Formula  Symmetry  Case  Functional  Remark  Result
ordered AlAs0.2Sb0.8  I-4  neutral hydrogen interstitial defect (H_{i}), relative to the pure elements, supercell of 40 atoms  LDA  doubtful: it includes the strain energy of another functional's geometry  formation energy E_f 1.41 eV
Ba6Ni5O15  R32  Lu substituting for Ba (8-fold site), 1 in 6  SCAN  -  total spin moment per cell 5 Bohr magnetons; maximum local spin moment 1.875 Bohr magnetons
F4 Pd1  Cmce  2D slab, 3 layers thick  r2SCAN+D3(BJ)  -  density of electronic states g(E) within roughly 0.2 eV on either side of the Fermi level 0.437 states/eV per atom
Hf1 Se2 Te4 Zr2  Cm  -  LAK  -  density of electronic states g(E) within roughly 0.4 eV on either side of the Fermi level 0.187 states/eV per atom
As2 La2 Rh1  P6_3/mmc  (11-20)-oriented surface, 8.5-Å-thick slab  r2SCAN+SOC  -  calculated bandgap energy 0.00 eV
Nb2Te3  P21/m  (010) surface, 5.4 Å film  HSE06  doubtful: this k-mesh is coarse for a metal  ionization potential 5.01 eV
Al2 Mn2 V3  R-3m  -  PBEsol  -  net spin moment 0.13 μB per atom
NpAsS  P4/nmm  (100) surface, 7.6 Å film  PBEsol  -  mean distance to the closest neighbouring atom 2.623 Å; film thickness (nucleus to nucleus) 5.813 Å; minimum nearest-neighbour distance 2.599 Å
Ba5Sr4  I4/mmm  neutral Ba vacancy (next to 8 Ba), 27-atom cell, Ba-rich  r2SCAN  -  formation energy E_f 1.05 eV
La2 Mg1  Cmcm  (001)-oriented surface, 5.7-Å-thick slab  SCAN+rVV10  -  calculated bandgap energy 0.00 eV
Co1 Fe1 La2 O6  R-3  (11-20)-oriented surface, 5.4-Å-thick slab  r2SCAN  -  net spin moment 0.70 μB per atom
ordered Sn0.25Ge0.125Si0.625  Cmm2  neutral vacant germanium site (VGe), simulation box of 32 atoms  LDA  doubtful  total spin moment per cell 0.190 Bohr magnetons; maximum local spin moment 0.056 Bohr magnetons